Relaxed structures from a DFT study of these cases:
- an O vacancy with added 2 F near the interface of amorphous HfO2 on amorphous Al2O3
- an O vacancy near the interface of amorphous HfO2 on amorphous Al2O3

They can include metastable forms and reference structures, such as a clean host or a free molecule. Learned potentials proposed many of the starting structures, and made any amorphous part.

A periodic cell (Al52F2Hf40O157), relaxed in r2SCAN:
251
Lattice="11 0 0 0 11 0 0 0 23.3476" pbc="T T T"
Al 3.317 7.163 0.004
O 0.763 4.519 0.143
Hf 0.059 6.556 0.239
Hf 1.204 9.499 0.323
Hf 4.709 2.317 0.43
O 2.436 0.167 0.53
O 9.684 3.089 0.506
O 3.769 5.456 0.518
O 7.111 7.25 0.651
Hf 8.182 1.851 0.8
Hf 4.521 9.993 0.953
O 10.048 8.223 1.148
Hf 8.065 8.944 1.072
O 1.754 7.606 1.166
O 4.429 7.832 1.313
O 8.6 10.982 1.47
O 7.5 4.97 1.583
O 0.996 1.93 1.677
Hf 5.38 5.833 1.822
O 6.318 9.829 1.794
O 5.084 3.77 1.947
O 4.41 1.173 2.008
O 10.203 5.641 2.017
Hf 0.077 3.764 2.131
O 0.894 9.855 2.346
O 7.073 1.766 2.613
Hf 2.358 0.718 2.749
O 3.458 9.934 2.653
O 1.665 4.399 3.009
Hf 2.901 7.996 3.057
Hf 10.67 8.338 3.134
O 8.447 9.032 3.161
Hf 8.449 5.258 3.322
O 3.916 6.28 3.304
Hf 7.391 10.89 3.356
O 9.55 3.47 3.519
O 6.601 6.449 3.49
Hf 5.285 2.619 3.636
O 1.182 7.178 3.689
O 3.479 1.822 4.135
O 9.424 6.962 4.174
O 7.09 3.966 4.336
O 1.266 0.837 4.443
O 8.97 0.552 4.485
O 4.506 4.213 4.588
Hf 2.609 5.141 4.562
Hf 7.465 7.928 4.72
O 6.35 9.739 4.709
Hf 8.389 2.503 5.036
O 3.204 8.494 4.967
O 10.772 9.148 4.975
O 6.449 1.548 5.131
Hf 10.768 0.096 5.481
O 1.895 3.498 5.54
Hf 5.732 5.535 5.594
O 7.752 6.044 5.741
O 5.756 7.568 5.85
O 1.322 6.031 6.013
Hf 4.646 9.268 5.997
O 4.176 0.244 6.052
Hf 2.63 1.617 6.092
O 10.039 5.071 6.092
Hf 10.525 7.173 6.069
O 10.296 2.094 6.174
O 8.571 8.597 6.219
O 3.811 5.852 6.413
O 1.416 0.008 6.837
O 8.088 3.162 6.895
O 4.341 2.806 6.979
Hf 0.602 4.096 6.96
Hf 5.655 1.231 7.141
O 0.929 8.185 7.305
O 9.901 10.604 7.401
O 7.73 0.802 7.469
O 6.263 4.999 7.494
Hf 8.416 5.1 7.469
Hf 2.584 6.931 7.564
Hf 7.921 9.817 7.585
O 5.871 10.107 7.67
O 1.586 2.434 7.814
O 9.604 6.911 7.846
O 3.694 8.664 7.832
Hf 9.415 1.786 8.074
O 10.053 3.797 8.4
O 1.442 5.371 8.371
Hf 0.641 9.909 8.358
O 3.838 0.776 8.611
Hf 4.89 4.019 8.61
O 5.995 2.324 8.895
O 4.076 5.896 9.254
O 10.987 0.796 9.353
O 8.412 9.226 9.373
Hf 4.284 9.948 9.381
O 8.365 5.48 9.514
Hf 2.193 1.639 9.587
O 3.15 3.523 9.639
O 2.128 10.314 9.736
Hf 9.433 7.31 9.859
O 5.801 8.398 9.927
O 0.031 8.643 9.926
O 8.818 2.16 9.966
O 2.285 7.254 10.139
Hf 2.1 5.193 10.188
O 5.865 10.918 10.398
O 0.742 3.756 10.533
Hf 9.518 4.027 10.516
O 5.615 3.988 10.728
Hf 5.609 1.89 10.846
Hf 4.573 7.173 10.782
O 10.541 6.03 10.996
Hf 7.264 9.595 11.075
O 3.703 1.502 11.178
O 3.698 8.983 11.218
Hf 10.207 0.795 11.286
Hf 1.563 8.898 11.377
O 1.28 1.421 11.546
O 8.327 7.809 11.47
O 8.295 0.193 11.762
O 8.215 4.449 12.033
O 6.057 6.442 12.024
O 10.123 2.664 12.077
Al 6.452 4.663 12.117
F 3.212 5.822 12.104
O 0 10.082 12.12
Al 0.822 3.144 12.211
O 6.619 2.093 12.567
Al 2.758 1.21 12.692
Al 10.763 6.254 12.761
O 1.188 7.395 12.838
Al 7.445 7.275 12.965
O 6.809 9.066 12.98
O 0.656 4.756 13.08
O 2.145 10.459 13.225
Al 8.151 1.341 13.32
O 2.111 2.821 13.386
F 4.628 3.332 13.445
O 4.299 0.63 13.539
O 9.099 6.319 13.558
O 9.855 0.731 13.677
Al 2.726 6.639 13.732
O 6.636 4.626 13.916
Al 0.353 10.659 13.903
Al 8.395 4.55 14.005
O 3.572 8.205 13.962
Al 5.566 1.741 14.05
Al 3.648 10.049 14.237
O 8.674 2.813 14.292
O 6.968 0.536 14.449
O 4.337 5.861 14.437
Al 6.821 9.783 14.622
Al 1.509 4.068 14.677
O 6.762 7.265 14.717
Al 10.239 2.102 14.939
O 0.861 1.152 14.969
Al 5.239 4.422 14.987
Al 4.925 7.497 14.995
O 1.921 5.828 15.097
O 10.824 9.596 15.205
O 5.196 9.486 15.288
O 10.85 3.797 15.369
O 5.309 2.644 15.576
O 8.199 9.202 15.586
O 8.457 5.174 15.826
O 3.183 10.888 15.755
Al 8.197 7.315 15.872
Al 2.233 1.366 16.034
O 2.453 3.215 15.973
O 9.963 7.077 16.227
O 9.64 1.201 16.33
Al 9.291 10.408 16.373
Al 10.255 5.18 16.471
Al 0.047 8.442 16.515
O 4.246 7.299 16.64
O 5.789 4.878 16.824
Al 2.32 6.27 16.827
Al 4.342 10.298 17.024
O 1.622 7.925 17.153
Al 5.566 2.303 17.285
Al 7.537 4.688 17.287
O 0.762 5.509 17.356
O 7.322 7.168 17.444
O 7.278 2.86 17.468
O 5.387 0.622 17.634
Al 8.552 1.661 17.598
O 10.336 9.689 17.634
O 8.003 10.994 17.615
O 2.545 1.559 17.741
Al 2.572 3.392 17.776
Al 5.571 7.574 17.772
O 3.2 5.161 17.929
O 9.68 4.381 17.994
O 5.457 9.267 18.001
O 2.926 10.083 18.177
Al 4.917 4.956 18.437
O 4.429 3.144 18.454
Al 6.719 10.356 18.627
Al 2.107 8.666 18.684
O 1.214 3.522 18.956
Al 0.201 5.001 19.016
O 7.63 5.16 19.023
Al 2.7 0.512 19.246
O 9.194 2.046 19.162
O 5.308 6.565 19.157
Al 7.97 7.039 19.238
Al 10.69 10.378 19.233
O 0.866 0.635 19.529
O 9.672 7.01 19.529
O 7.544 8.929 19.453
Al 8.832 3.865 19.561
O 0.692 9.006 19.689
O 3.063 7.92 19.929
O 1.09 6.263 19.963
O 6.709 0.452 20.131
Al 1.007 2.29 20.202
O 2.76 1.976 20.315
O 5.37 4.443 20.281
Al 3.98 3.214 20.392
O 9.459 10.771 20.402
Al 8.282 1.287 20.534
Al 10.989 7.58 20.459
O 3.804 10.64 20.518
O 10.28 4.244 20.551
O 7.845 3.062 20.839
Al 2.679 6.314 20.76
Al 5.728 6.11 20.97
O 7.245 7.03 20.981
O 2.983 4.54 21.114
Al 3.991 8.889 21.132
Al 7.236 8.778 21.169
Al 5.288 0.327 21.27
O 5.07 2.266 21.443
Al 6.397 3.514 21.633
O 5.654 9.395 21.599
O 4.325 6.979 21.707
O 0.489 2.415 21.912
Al 9.552 10.632 22.142
O 0.09 8.112 22.179
O 8.504 1.032 22.313
Al 10.388 3.878 22.339
O 6.406 5.125 22.411
O 1.944 6.357 22.419
O 8.382 9.32 22.43
O 9.453 5.56 22.723
O 3.114 8.974 22.767
Al 2.514 4.574 22.89
O 0.089 10.965 22.897
O 5.182 0.423 23.049
O 2.833 2.813 23.236
Al 1.362 1.556 23.28
O 6.645 2.75 23.295
Al 7.79 5.742 23.329

A periodic cell (Al52F2Hf40O157, charge -1, net moment 1 μB), relaxed in r2SCAN:
251
Lattice="11 0 0 0 11 0 0 0 23.3476" pbc="T T T"
O 0.768 4.497 0.122
Hf 0.06 6.539 0.204
Hf 4.708 2.255 0.42
Hf 1.325 9.424 0.373
O 9.7 3.063 0.503
O 3.784 5.433 0.491
O 7.136 7.222 0.633
O 2.503 0.142 0.655
Hf 8.198 1.832 0.802
O 1.779 7.479 1.119
O 10.08 8.226 1.142
Hf 8.047 8.925 1.058
Hf 4.417 9.982 1.066
O 4.421 7.827 1.3
O 8.625 10.975 1.482
O 7.484 4.924 1.563
O 0.982 1.881 1.704
Hf 5.324 5.809 1.849
O 6.323 9.823 1.765
O 5.082 3.746 1.912
O 10.177 5.604 2
O 4.45 1.179 2.058
Hf 0.065 3.725 2.108
O 1.052 9.71 2.436
O 7.104 1.782 2.625
Hf 2.404 0.713 2.833
O 1.699 4.351 2.907
Hf 2.81 8.088 2.924
O 3.632 9.992 3.032
Hf 10.65 8.291 3.134
O 8.424 9.006 3.14
Hf 8.442 5.234 3.274
O 3.87 6.352 3.273
Hf 7.396 10.886 3.312
O 9.55 3.455 3.521
O 6.597 6.425 3.48
Hf 5.283 2.634 3.631
O 1.168 7.122 3.574
O 3.448 1.91 4.147
O 9.373 6.939 4.162
O 7.102 3.99 4.359
Hf 2.551 5.19 4.439
O 8.942 0.538 4.492
O 1.252 0.85 4.473
O 4.503 4.267 4.489
Hf 7.4 7.931 4.688
O 6.316 9.76 4.651
O 10.732 9.15 4.943
Hf 8.379 2.5 5.046
O 6.424 1.581 5.155
O 3.021 8.312 5.215
Hf 10.744 0.093 5.498
O 1.836 3.572 5.524
Hf 5.684 5.547 5.583
O 5.646 7.596 5.746
O 1.175 6.099 5.815
O 7.701 6.136 5.822
Hf 4.613 9.368 5.878
O 4.114 0.304 6.02
Hf 2.588 1.71 6.11
Hf 10.321 7.218 6.089
O 10.234 2.075 6.163
O 9.973 5.105 6.161
O 8.522 8.649 6.176
O 3.753 5.8 6.337
O 1.383 0.062 6.875
O 8.067 3.179 6.917
O 4.322 2.846 6.973
Hf 0.621 4.237 6.98
Hf 2.523 7.237 6.973
Hf 5.614 1.273 7.143
O 0.737 8.264 7.256
O 9.861 10.628 7.407
O 7.689 0.823 7.531
O 6.212 5.029 7.491
Hf 8.35 5.118 7.513
O 5.835 10.09 7.548
Hf 7.889 9.843 7.59
O 1.544 2.516 7.812
O 3.638 8.754 7.781
O 9.472 6.965 7.889
Hf 9.396 1.831 8.079
O 1.544 5.612 8.226
O 10.068 3.841 8.417
Hf 0.597 9.952 8.393
O 3.828 0.796 8.581
Hf 4.905 4.066 8.684
O 5.979 2.355 8.895
O 10.961 0.828 9.356
O 8.388 9.264 9.385
Hf 4.253 9.957 9.364
O 4.189 5.88 9.506
Hf 2.207 1.674 9.56
O 3.147 3.541 9.582
O 8.339 5.487 9.556
O 2.113 10.351 9.737
Hf 9.42 7.359 9.894
O 8.82 2.211 9.989
Hf 2.166 5.322 10.037
O 5.752 8.424 9.963
O 0.047 8.648 9.952
O 5.892 10.945 10.298
O 2.343 7.294 10.447
O 0.788 3.912 10.539
Hf 9.544 4.087 10.534
O 5.664 3.958 10.761
Hf 5.647 1.886 10.85
Hf 4.532 7.248 10.936
O 10.479 6.09 11.053
Hf 7.235 9.622 11.076
O 3.731 1.533 11.162
Hf 10.195 0.859 11.293
O 3.713 9.153 11.255
Hf 1.588 8.964 11.445
O 1.303 1.485 11.505
O 8.3 7.853 11.487
O 8.281 0.221 11.767
O 10.173 2.72 12.072
O 8.229 4.47 12.071
Al 6.465 4.683 12.139
O 6.062 6.453 12.079
O 10.985 10.141 12.122
Al 0.865 3.238 12.184
F 3.184 5.754 12.206
O 6.614 2.082 12.599
Al 2.763 1.245 12.667
Al 10.754 6.301 12.807
O 1.149 7.456 12.941
Al 7.443 7.302 12.985
O 6.779 9.088 12.991
O 0.618 4.789 13.138
O 2.136 10.468 13.216
Al 8.134 1.335 13.35
O 2.11 2.846 13.382
O 4.29 0.635 13.53
F 4.62 3.321 13.481
O 9.068 6.371 13.597
O 9.846 0.754 13.678
Al 2.697 6.624 13.742
O 6.632 4.614 13.938
O 3.602 8.187 13.917
Al 0.34 10.677 13.902
Al 8.392 4.553 14.009
Al 5.555 1.737 14.065
Al 3.65 10.049 14.218
O 8.673 2.816 14.301
O 6.959 0.526 14.479
O 4.336 5.847 14.483
Al 6.817 9.77 14.644
Al 1.503 4.065 14.688
O 6.753 7.28 14.733
Al 10.241 2.106 14.941
O 0.865 1.153 14.96
Al 5.237 4.407 15.007
Al 4.921 7.478 15.003
O 1.925 5.813 15.122
O 10.82 9.605 15.206
O 5.184 9.482 15.298
O 10.854 3.778 15.395
O 5.312 2.627 15.596
O 8.208 9.188 15.588
O 3.186 10.872 15.745
O 8.465 5.169 15.83
Al 8.217 7.285 15.855
Al 2.24 1.351 16.027
O 2.455 3.199 15.975
O 9.985 7.061 16.221
O 9.649 1.188 16.328
Al 9.304 10.394 16.373
Al 10.262 5.162 16.478
Al 0.059 8.432 16.503
O 4.256 7.302 16.655
O 5.808 4.859 16.837
Al 2.319 6.242 16.841
Al 4.367 10.264 17.008
O 1.63 7.904 17.137
Al 5.582 2.271 17.297
Al 7.56 4.668 17.3
O 0.763 5.482 17.367
O 7.352 7.131 17.44
O 7.291 2.837 17.485
O 5.399 0.593 17.637
Al 8.572 1.642 17.607
O 10.352 9.67 17.633
O 8.021 10.977 17.616
O 2.554 1.532 17.734
Al 2.578 3.364 17.78
Al 5.6 7.544 17.77
O 3.211 5.137 17.934
O 9.673 4.341 17.984
O 5.496 9.24 18
O 2.949 10.053 18.155
O 4.434 3.113 18.448
Al 4.93 4.924 18.438
Al 6.753 10.325 18.637
Al 2.136 8.634 18.666
O 1.215 3.487 18.956
Al 0.202 4.974 19.021
O 7.648 5.13 19.04
Al 2.727 0.479 19.233
O 9.224 2.008 19.172
O 5.339 6.53 19.15
Al 8.01 7.008 19.229
Al 10.721 10.341 19.234
O 7.619 8.902 19.434
O 0.894 0.598 19.523
O 9.719 6.938 19.487
Al 8.843 3.826 19.567
O 0.721 8.964 19.672
O 1.127 6.224 19.938
O 3.103 7.874 19.89
O 6.75 0.418 20.144
Al 1.029 2.252 20.207
O 2.78 1.942 20.304
O 5.391 4.401 20.266
Al 4.004 3.171 20.385
Al 0.02 7.532 20.433
O 9.515 10.734 20.427
O 10.292 4.219 20.546
O 3.826 10.61 20.487
Al 8.327 1.239 20.553
Al 2.715 6.271 20.733
O 7.87 3.014 20.848
Al 5.771 6.074 20.951
O 7.284 7.01 20.966
O 3.008 4.494 21.102
Al 4.027 8.854 21.094
Al 7.29 8.76 21.151
Al 5.305 0.267 21.277
O 5.089 2.217 21.433
O 5.695 9.365 21.512
Al 6.413 3.466 21.624
O 4.361 6.938 21.681
O 0.502 2.38 21.914
O 0.066 8.05 22.145
Al 9.643 10.597 22.173
O 8.581 1.001 22.329
Al 10.402 3.849 22.33
O 6.439 5.081 22.376
O 1.967 6.319 22.375
O 8.415 9.314 22.429
O 9.45 5.509 22.713
O 3.127 8.936 22.689
Al 2.52 4.54 22.876
O 0.195 10.94 22.929
O 5.113 0.346 23.053
O 2.833 2.772 23.241
Al 1.356 1.494 23.315
O 6.647 2.686 23.283
Al 7.792 5.704 23.323
Al 3.341 7.136 23.307

A periodic cell (Al52F2Hf40O157, charge +2), relaxed in r2SCAN:
251
Lattice="11 0 0 0 11 0 0 0 23.3476" pbc="T T T"
Al 3.34 7.142 0.074
O 0.778 4.483 0.157
Hf 0.088 6.519 0.267
Hf 1.224 9.462 0.322
Hf 4.719 2.226 0.436
O 9.692 3.071 0.518
O 2.463 0.122 0.574
O 3.79 5.429 0.574
O 7.112 7.232 0.644
Hf 8.197 1.82 0.804
Hf 8.086 8.917 1.078
Hf 4.518 9.968 1.057
O 10.054 8.179 1.152
O 1.775 7.6 1.258
O 4.431 7.796 1.408
O 8.606 10.948 1.46
O 7.526 4.959 1.587
O 0.987 1.883 1.672
Hf 5.436 5.763 1.803
O 6.335 9.783 1.826
O 5.104 3.689 1.945
O 4.443 1.055 2.025
O 10.234 5.597 2.035
Hf 0.088 3.708 2.117
O 0.867 9.901 2.323
O 7.096 1.732 2.616
Hf 2.322 0.649 2.748
O 3.456 9.85 2.831
O 1.721 4.356 2.946
Hf 10.711 8.362 3.109
Hf 2.962 7.905 3.177
O 8.494 9.022 3.169
Hf 8.514 5.245 3.326
O 4.02 6.221 3.406
Hf 7.398 10.856 3.358
O 9.573 3.436 3.518
O 6.66 6.441 3.482
Hf 5.308 2.523 3.625
O 1.204 7.199 3.739
O 3.46 1.767 4.102
O 9.497 6.963 4.156
O 7.099 3.926 4.312
O 9.002 0.525 4.44
O 1.244 0.792 4.438
O 4.545 4.119 4.546
Hf 2.647 4.974 4.523
Hf 7.562 7.928 4.739
O 6.375 9.68 4.7
Hf 8.421 2.462 5.007
O 10.81 9.125 4.97
O 6.496 1.464 5.122
O 3.237 8.125 5.313
Hf 5.83 5.521 5.377
Hf 10.73 0.064 5.468
O 1.829 3.442 5.545
O 7.878 5.955 5.614
O 5.841 7.496 5.841
Hf 2.62 1.561 6.02
O 1.412 5.988 5.95
Hf 10.623 7.133 6.014
O 4.153 0.136 6.095
O 10.155 5.017 6.083
Hf 4.763 9.229 6.079
O 10.295 2.014 6.185
O 8.657 8.55 6.269
O 3.948 5.535 6.5
O 4.306 2.635 6.707
O 1.453 10.982 6.822
O 8.162 3.144 6.869
Hf 0.72 4.144 7.087
Hf 5.702 1.118 7.153
Hf 2.724 7.066 7.239
O 0.968 8.19 7.275
O 6.374 5.07 7.382
Hf 8.484 5.078 7.376
O 9.958 10.563 7.402
O 7.765 0.696 7.534
O 5.986 10.004 7.631
Hf 8.022 9.674 7.746
O 1.716 2.451 7.851
O 9.806 6.759 7.867
O 3.761 8.688 7.917
Hf 4.737 4.104 7.998
Hf 9.418 1.758 8.061
O 1.81 5.415 8.334
Hf 0.735 9.953 8.298
O 10.101 3.831 8.472
F 7.432 7.613 8.502
O 6.019 2.563 8.566
O 4.088 0.845 8.849
O 4.317 6.028 9.241
O 10.992 0.861 9.343
O 8.134 5.509 9.509
O 3.622 3.462 9.568
O 8.82 9.478 9.611
Hf 4.314 9.874 9.628
Hf 2.2 1.672 9.683
O 2.101 10.45 9.688
Hf 9.427 7.256 9.792
O 8.725 2.146 9.933
O 1.719 7.573 10.023
O 0.39 8.259 9.959
Hf 2.607 5.195 10.124
Hf 6.209 6.453 10.058
O 5.816 8.483 10.194
O 5.929 0.071 10.465
Hf 5.337 2.111 10.451
O 1.402 3.677 10.531
Hf 9.289 3.993 10.534
O 5.859 4.242 10.554
O 10.364 5.896 10.971
Hf 7.302 9.706 11.102
Hf 10.198 0.85 11.254
O 3.59 1.593 11.261
O 8.114 7.666 11.255
O 3.568 9.323 11.375
Hf 1.64 9.039 11.639
O 1.22 1.376 11.668
O 8.247 0.406 11.858
O 10.267 2.819 11.862
O 6.216 6.244 12.049
O 8.168 4.311 12.13
F 3.076 5.88 12.057
O 10.913 10.092 12.072
Al 0.965 3.229 12.177
Al 6.394 4.365 12.246
O 5.999 2.51 12.488
Al 10.748 6.211 12.712
Al 2.71 1.22 12.761
O 1.122 7.407 12.851
Al 7.456 7.232 12.95
O 7.047 9.072 12.997
O 0.663 4.759 13.106
O 2.048 10.45 13.324
Al 8.244 1.336 13.391
O 2.231 2.892 13.413
O 9.069 6.321 13.493
O 4.199 0.636 13.618
O 9.946 0.849 13.636
Al 2.704 6.634 13.705
Al 0.322 10.716 13.949
Al 5.514 1.698 14.013
O 6.594 4.568 14.024
Al 8.369 4.576 14.039
O 3.471 8.213 14.032
O 6.922 0.593 14.329
O 8.688 2.831 14.263
Al 3.598 10.031 14.29
O 4.337 5.865 14.411
Al 6.834 9.798 14.606
Al 1.524 4.083 14.712
O 6.747 7.264 14.715
O 0.869 1.198 15.011
Al 10.272 2.155 14.985
Al 4.901 7.545 14.981
O 1.933 5.834 15.119
Al 5.315 4.623 15.19
O 5.201 9.496 15.208
O 10.767 9.646 15.226
O 5.147 2.793 15.396
O 10.843 3.834 15.388
O 8.167 9.236 15.621
O 8.452 5.21 15.813
O 3.117 10.83 15.812
Al 8.18 7.342 15.887
O 2.412 3.215 16.032
Al 2.234 1.359 16.095
O 9.961 7.11 16.201
O 9.566 1.2 16.288
Al 9.297 10.4 16.407
Al 10.247 5.219 16.473
Al 0.06 8.461 16.517
O 4.315 7.321 16.647
O 5.828 4.905 16.904
Al 2.28 6.269 16.853
Al 4.336 10.326 17.061
Al 5.495 2.383 17.159
O 1.633 7.942 17.168
O 7.236 2.86 17.335
Al 7.623 4.675 17.33
O 5.346 0.707 17.42
O 0.719 5.545 17.399
O 7.357 7.158 17.479
Al 8.48 1.653 17.574
O 8.012 10.969 17.645
O 10.353 9.692 17.654
O 2.536 1.557 17.795
Al 2.559 3.4 17.822
Al 5.607 7.596 17.803
O 3.199 5.189 17.944
O 9.592 4.389 17.96
O 5.513 9.312 18.009
O 2.958 10.073 18.241
O 4.425 3.168 18.442
Al 4.916 4.975 18.497
Al 2.12 8.656 18.721
Al 6.834 10.258 18.702
O 1.178 3.547 18.97
O 9.119 2.052 19.134
Al 0.157 5.045 19.061
O 7.605 5.123 19.076
O 5.334 6.587 19.198
Al 2.696 0.505 19.297
Al 8.006 6.971 19.276
Al 10.703 10.375 19.254
O 9.727 6.884 19.536
O 7.632 8.852 19.499
O 0.862 0.636 19.563
Al 8.814 3.839 19.593
O 0.683 8.985 19.706
O 1.112 6.238 20.029
O 3.061 7.904 19.979
O 6.708 0.419 20.12
Al 1.006 2.306 20.213
O 2.757 1.988 20.332
O 5.366 4.433 20.313
Al 3.99 3.2 20.425
O 9.456 10.774 20.401
Al 8.272 1.272 20.54
Al 0.008 7.554 20.487
O 10.267 4.212 20.558
O 3.78 10.63 20.584
Al 2.695 6.299 20.823
O 7.845 3.041 20.882
Al 5.738 6.094 21.013
O 7.291 6.968 21.035
O 2.998 4.523 21.164
Al 7.271 8.715 21.212
Al 3.999 8.868 21.173
Al 5.3 0.276 21.284
O 5.075 2.227 21.467
O 5.684 9.355 21.541
Al 6.395 3.485 21.672
O 4.339 6.958 21.758
O 0.495 2.401 21.925
Al 9.575 10.625 22.145
O 0.129 8.088 22.206
O 8.51 1.008 22.318
Al 10.399 3.855 22.349
O 8.422 9.293 22.441
O 6.395 5.093 22.461
O 1.971 6.339 22.492
O 9.483 5.544 22.737
O 3.153 8.943 22.831
Al 2.539 4.537 22.937
O 0.131 10.945 22.879
O 5.195 0.331 23.069
Al 1.369 1.514 23.278
O 6.644 2.7 23.316
O 2.849 2.767 23.266
Al 7.811 5.732 23.321
